According to r2SCAN meta-GGA, tetragonal CuPS3 [No. 136] has a bulk modulus of 32 GPa.
At the r2SCAN+U+rVV10 level, orthorhombic indium(II) sulfide shows a bulk modulus of 35 GPa.